At the GGA-PBE level, a V_In^× center in rhombohedral AlInAsSb (space group R3m) (28-atom supercell, referenced to the pure elements) shows a defect formation enthalpy ΔH_f of 3.21 eV.